DFT results

Pt5ZnSi (P4/mmm) by PET-OMat-S (machine-learned potential) → bulk modulus 197 GPa
La2PtNi3 (R-3m) by MACE-MPA-0 (machine-learned potential) (remark: without LO-TO splitting) → top zone-centre optical mode 202 cm⁻¹
LuSe₂ (lutetium selenide) (Pmmn, No. 59), +3% strain applied along the [100] axis by PBEsol (remark: doubtful: the cells may differ in a second way, such as a distortion that only some of them made, so their differences needn't come from the stated change) → density of electronic states g(E) within roughly 0.4 eV on either side of the Fermi level 0.072 states/eV per atom, uniaxial stress (tension positive) 1.273 GPa
Ba2Pt4Sn3Bi (P-4m2) by PET-OMat-S (machine-learned potential) → mean atomic volume 26 Å3/atom
intermetallic RuCoCuAl (P4mm, No. 99), +2.25% shear deformation between [001] and [110] by rMS-RPBEl → density of electronic states g(E) within roughly 0.2 eV on either side of the Fermi level 0.902 states/eV per atom, ⟨v_F⟩ 2.887 10⁵ m/s, degree of spin polarisation around E_F -44.43 %, largest local spin magnetic moment μ_spin 1.239 μ_B
Nb2Os3Sn2 (R3m), -2% uniaxial strain along [0001] by r2SCAN → average strain perpendicular to the loading direction 0.567 %
InAlPAs (P3m1, No. 156) by PBEsol → mean atomic volume 24 Å3/atom
Hg₂Cd₃Se₄Te (Imm2, No. 44) by PBEsol → mean atomic volume 30 Å3/atom
LaLu2TaO7 (Cmcm) by PBEsol → theoretical E_g 3.4 eV
CsRbMgI₄ (cesium rubidium magnesium iodide) (Cmcm, No. 63) by PBEsol → CBM effective mass 0.43 m0
Hf4AuIn3 (I4/mmm) by PET-OMat-S (machine-learned potential) → formation energy -0.2 eV atom⁻¹
NaInHfF₆ (sodium indium hafnium fluoride) (P312, No. 149), under biaxial strain of +3% in the (101̄0) plane by GLLB-SC (remark: doubtful) → CBM effective mass 1.29 m0
Hg₃GeO₄ (P1, No. 1) by PBEsol → strong optical absorption onset E_onset at 10 μm⁻¹ 2.467 eV, R at 589 nm 22.77 %, real part of the complex refractive index at 589 nm 2.826, extinction coefficient at 589 nm 0.007, real part of the complex refractive index at 193 nm 1.710, extinction coefficient at 193 nm 1.111
intermetallic Nd₂MnReSn₂ (P4̄m2, No. 115) by PET-OMat-S (machine-learned potential) (remark: without LO-TO splitting) → top zone-centre optical mode 211 cm⁻¹
La₂Ru₂PbSi (lanthanum ruthenium lead silicide) (P4mm, No. 99) by optB88-vdW (remark: doubtful: it includes the strain energy of another functional's geometry) → formation energy -0.5 eV atom⁻¹
Ni4BGe (P4/mmm) by PBEsol+DMFT → highest long-lived on-site d-electron moment in the paramagnetic (PM) phase 0.014 μ_B, maximum equal-time d-shell moment 1.016 μ_B, mass enhancement m*/m 1.254